DFT results

| Crystal | Symmetry | System | Functional | Remark | Result |
|---|---|---|---|---|---|
| CuPdNi2Ge2 | P4mm | - | MACE-MPA-0 (machine-learned potential) | doubtful: the cell is unstable against strain in DFT | stiffness matrix element C11 142.5 GPa; stiffness matrix element C12 125.6 GPa; stiffness matrix element C13 101.1 GPa; stiffness matrix element C33 189.0 GPa; stiffness matrix element C44 -42.65 GPa |
| chlorine monofluoride | P21/c, no. 14 | P = 1.5 GPa | LDA | - | volume 15.0 Å³ per atom |
| La2Rh | R-3m, no. 166 | -2.4% biaxial strain parallel to (0001) | PET-MAD-S 1.6 (machine-learned potential) | - | volume 31.0 Å³ per atom |
| Ta3Si | I4/mmm, no. 139 | - | r²SCAN | - | c-axis resistivity scaling figure of merit (ρ_0λ) 14.81 10⁻¹⁶ Ω m² |
| copper indium telluride | R3m, no. 160 | - | TM | - | D(E) averaged from about 0.2 eV below to about 0.2 eV above E_F 0.109 states/eV per atom |
| BaGeAs2O8 | C2/m, no. 12 | - | PBEsol | - | volume 13.9 Å³ per atom |
| TiIrAgGa | F-43m, no. 216 | - | PBEsol | - | lowest zone-center optical phonon frequency (negative if imaginary) 84.29 1/cm |
| RbAlPH | P63mc, no. 186 | - | PBEsol | - | volume 21.3 Å³ per atom |